a-Al2O3 (7.2 OH/nm²), reaction O-H* + MoO2Cl2 → O-MoO2Cl* + HCl at a full inhibitor layer of benzenethiol (bound by PhSH + OH* → C6H5S* + H2O; 2.7 per nm²), less one molecule per cell,, 1.11 nm² cell, gas at 10 Pa
functional: transition-state theory on ωB97M-V//r²SCAN+rVV10
remark: not checked against measurements; one patch of a glass that a learned potential made; the slab has a lower form; with estimated vibrations
log10 of the net rate per site in s⁻¹ at 250 °C, ignoring competing reactions: -2.0
log10 of the net rate per site in s⁻¹ at 400 °C, ignoring competing reactions: -1.6
log10 of the net rate per site in s⁻¹ at 550 °C, ignoring competing reactions: -1.3

interstitial H in amorphous In-Ga-Zn-O with an In:Ga:Zn atomic ratio of 1:3:6, mean over samples
functional: HSE06 (relaxed in HSE06)
remark: a learned potential made the glass; not checked against measurements; the RPA puts such levels lower in energy; some of its traps are shallow in r2SCAN, and may ionise in a larger cell
trap depth below EC of the (+1/-1) level, with the energetically preferred site taken for each charge: -0.31 eV